Computed values

With DFT-r2SCAN, we obtain for the (101̄2) surface of ScNi₄Si (space group P6₃/mmc, No. 194) (spin polarisation off) a surface energy γ of 2.0 J m⁻². With DFT-r2SCAN, we obtain for RbNb₂O₄ (space group Amm2, No. 38) a formation enthalpy of -2.6 eV per atom. With DFT-r2SCAN, we obtain for the (010) surface of orthorhombic perovskite SrTcO₃ (space group Pnma, No. 62) a surface energy γ of 1.4 J m⁻². With r2SCAN+U, we obtain for PbCo₆F₁₄ (space group R3̄, No. 148) a site magnetic moment (max.) of 2.68 μB, a μ_0M_s of 0.00 T and a lowest energy among non-FM spin configurations, referenced to FM of -9 meV per magnetic atom. Calculations on Mg2Be3(PO4)3(OH)·6H2O (space group P63) with DFT-r2SCAN yield a shear elastic modulus of 39 GPa and a Young's modulus of 97 GPa. With DFT-r2SCAN, we obtain for Bi₂O₃ (bismuth trioxide) (space group R3, No. 146) a calculated minimum direct band gap of 2.59 eV. When Bi2O3 (β, tetragonal, P-421c) is measured, the band gap is 2.58 eV. With DFT-r2SCAN, we obtain for the (121) surface of Sc5MgCu4 (space group P4/m) a surface energy γ of 1.4 J m⁻². With band alignment (HSE06, as a correction to r2SCAN), we obtain for the (110) surface of M-type gadolinium orthotantalate (space group C2/c, No. 15) (against: SiC) a CBO with respect to cubic SiC (HSE06) of 3.84 eV, a HSE06 hole injection barrier from cubic SiC of -0.36 eV and a limiting injection barrier from cubic SiC (HSE06) of -0.36 eV. Calculations on Ta₁₈Nb₈HgBi₄ (space group P4/mmm, No. 123) with DFT-r2SCAN yield an average volume per atom of 21 Å³ per atom. Calculations on the (112̄) surface of Gd₂MgZrO₆ (space group P2₁/c, No. 14) (against: GaAs) with DFT-r2SCAN yield an ionisation energy I at the semilocal level of 6.94 eV and an E_vac − E_CBM (semilocal DFT) of 2.12 eV. With r2SCANh, we obtain for Li11CuZr4Nb4Te8O48 (space group P1) a calculated energy gap including spin-orbit interaction of 1.44 eV and a ρ_calc of 5.31 g/cm3. With DFT-r2SCAN, we obtain for KTl₃V₂O₇ (space group P3, No. 143) a formation enthalpy of -2.0 eV per atom. Calculations on RhSb (space group Pnma) with DFT-r2SCAN yield a ρ_calc of 10.01 g/cm3, an E_hull (compound itself excluded from the hull) of -54 meV atom⁻¹, a cohesive energy of 4.52 eV per atom and a total DOS at the Fermi energy of 0.37 per eV per atom. Experiment gives RhSb (Pnma) a density of 10.27 g/cm³ (MnP type, bracketed value, consistent with X-ray cell). Calculations on Ni₂TiSi₂O₈ (space group C2/m, No. 12) with r2SCAN+U yield a ρ_calc of 4.53 g/cm3 and an E_hull (compound itself excluded from the hull) of 121 meV atom⁻¹. Calculations on Ca₂CdAs₂ (space group Cmc2₁, No. 36) with a fit to the RPA's screening (on r2SCAN's bands) yield an inverse screening length of 1.20 Å⁻¹. Calculations on Hg₆InAs₃Se₁₂ (space group R3m, No. 160) with r2SCAN+rVV10 yield a formation enthalpy of -0.2 eV per atom. With the study of adsorption in HSE06+D4 (starting from r2SCAN's structures), we obtain for the (001) surface of KHf₂₀Ta₆C₂₄Se₄ (space group P2/m, No. 10) a ΔE_O* (HSE06+D4) of 2.48 eV. With r2SCAN+U, we obtain for Sr₄MnTiO₈ (space group Cmmm, No. 65) a calculated VBM–CBM gap of 2.1 eV. With DFT-PBEsol, we obtain for Dy₂Os₂Sn (space group C2/c, No. 15) a formation enthalpy of -0.3 eV per atom. With r2SCAN+rVV10, we obtain for Pb₁₅TcO₁₆ (space group P4mm, No. 99) (remark: the magnetic order is undecided) a magnetization M of 0.1 μB/atom. Calculations on the (213) surface of RhPt₆Ge (space group I4̄2m, No. 121) with DFT-r2SCAN yield a surface energy γ of 1.6 J m⁻². Calculations on a neutral O vacancy (V_O) in NiRh₃O₈ (space group Pmmm, No. 47) with DFT-r2SCAN yield a vacancy-induced change in total magnetic moment of 2.21 μB. Calculations on CaMgS₂ (space group Fd3̄m, No. 227) with r2SCAN+rVV10 yield a formation enthalpy of -2.1 eV per atom. Calculations on Cs₁₈Ti₄O₁₇ (space group P1̄, No. 2) with DFT-HSE06 yield a calculated minimum direct band gap of 2.31 eV.